* AlGaPSb (space group P$\bar{4}$m2, no. 115): r²SCAN elastic constant C13 48.59 GPa, elastic constant C33 110.3 GPa, elastic constant C44 51.93 GPa, Poisson's ratio (Hill average) 0.246, Vickers hardness (empirical estimate) 6.345 GPa, longitudinal speed of sound in a polycrystal 5.430 km/s
* AgCo$_{15}$Sn$_{4}$ (space group P4/mmm, no. 123): GGA-PBEsol elastic constant C13 167.8 GPa, elastic constant C33 252.2 GPa, elastic constant C44 100.4 GPa, largest spin moment on one atom 1.753 μB, Poisson's ratio (Hill average) 0.339, longitudinal speed of sound in a polycrystal 5.436 km/s
* Al$_{2}$As$_{5}$GaIn$_{2}$ (space group I$\bar{4}$m2, no. 119): r²SCAN elastic constant C13 50.58 GPa, elastic constant C33 102.0 GPa, elastic constant C44 48.14 GPa, Poisson's ratio (Hill average) 0.265, Vickers hardness (empirical estimate) 5.717 GPa, longitudinal speed of sound in a polycrystal 4.943 km/s
* Ga$_{4}$MnRu$_{5}$ (space group P4/mmm, no. 123), keeping the MnCo$_{5}$Ga$_{4}$ lattice: GGA-PBEsol elastic constant C13 367.4 GPa, elastic constant C33 614.3 GPa, elastic constant C44 230.8 GPa, largest spin moment on one atom 2.204 μB, Poisson's ratio (Hill average) 0.327, longitudinal speed of sound in a polycrystal 7.458 km/s
* FeLa$_{2}$Rh$_{4}$Sb$_{3}$ (space group P$\bar{4}$m2, no. 115): GGA-PBEsol elastic constant C13 118.0 GPa, elastic constant C33 198.1 GPa, elastic constant C44 51.43 GPa, largest spin moment on one atom 2.865 μB, Poisson's ratio (Hill average) 0.350, longitudinal speed of sound in a polycrystal 4.610 km/s
* CdHfMg$_{2}$ (space group P4/mmm, no. 123), keeping the TiCdMg$_{2}$ lattice: GGA-PBEsol elastic constant C13 70.77 GPa, elastic constant C33 119.9 GPa, elastic constant C44 66.93 GPa, Poisson's ratio (Hill average) 0.342
* IrLiO$_{6}$Si$_{2}$ (space group R3, no. 146): HSE elastic constant C13 127.7 GPa, elastic constant C33 390.9 GPa, elastic constant C44 90.09 GPa, Poisson's ratio (Hill average) 0.304, longitudinal speed of sound in a polycrystal 7.347 km/s, transverse speed of sound in a polycrystal 3.897 km/s
* SrSnTi2O6 (space group R3): r²SCAN elastic constant C13 42.85 GPa, elastic constant C33 59.90 GPa, elastic constant C44 36.35 GPa, Poisson's ratio (Hill average) 0.272, longitudinal speed of sound in a polycrystal 5.274 km/s, transverse speed of sound in a polycrystal 2.950 km/s
* CoHgS$_{2}$ (space group R$\bar{3}$m, no. 166): r²SCAN elastic constant C13 38.46 GPa, elastic constant C33 97.74 GPa, elastic constant C44 8.69 GPa, Poisson's ratio (Hill average) 0.363, longitudinal speed of sound in a polycrystal 3.634 km/s, transverse speed of sound in a polycrystal 1.684 km/s
* InGaB2N4 (space group P3m1): DFT-LDA elastic constant C13 118.1 GPa, elastic constant C33 672.8 GPa, elastic constant C44 78.51 GPa, Poisson's ratio (Hill average) 0.344, Vickers hardness (empirical estimate) 12.05 GPa, longitudinal speed of sound in a polycrystal 7.515 km/s
* AlInN$_{2}$ (space group P3m1, no. 156): r²SCAN elastic constant C13 98.05 GPa, elastic constant C33 350.8 GPa, elastic constant C44 67.19 GPa, Poisson's ratio (Hill average) 0.291, Vickers hardness (empirical estimate) 12.36 GPa, longitudinal speed of sound in a polycrystal 7.138 km/s
* Bi$_{2}$CaMgRb$_{2}$ (space group P$\bar{4}$m2, no. 115): GGA-PBEsol elastic constant C13 11.83 GPa, elastic constant C33 29.05 GPa, elastic constant C44 7.03 GPa, Poisson's ratio (Hill average) 0.267, longitudinal speed of sound in a polycrystal 2.637 km/s, transverse speed of sound in a polycrystal 1.486 km/s
* Br$_{2}$HK (space group R$\bar{3}$m, no. 166): AM05 elastic constant C13 7.00 GPa, elastic constant C33 17.54 GPa, elastic constant C44 1.05 GPa, Poisson's ratio (Hill average) 0.407, longitudinal speed of sound in a polycrystal 2.177 km/s, transverse speed of sound in a polycrystal 0.863 km/s
* Co4Al3Si (space group P4/mmm): GGA-PBEsol elastic constant C13 158.6 GPa, elastic constant C33 265.7 GPa, elastic constant C44 145.7 GPa, largest spin moment on one atom 0.445 μB, magnetocrystalline anisotropy (positive for an easy axis) 0.000 meV/atom, magnetocrystalline anisotropy per volume (positive for an easy axis) -0.004 MJ/m³
* MgSc$_{2}$Se$_{4}$ (space group I$\bar{4}$, no. 82): r²SCAN elastic constant C13 21.51 GPa, elastic constant C33 35.08 GPa, elastic constant C44 13.76 GPa, Poisson's ratio (Hill average) 0.329, longitudinal speed of sound in a polycrystal 3.316 km/s, transverse speed of sound in a polycrystal 1.673 km/s
* CdAt2 (space group I-42d): GGA-PBEsol elastic constant C13 8.42 GPa, elastic constant C33 14.60 GPa, elastic constant C44 8.00 GPa, Poisson's ratio (Hill average) 0.272, longitudinal speed of sound in a polycrystal 1.532 km/s, transverse speed of sound in a polycrystal 0.857 km/s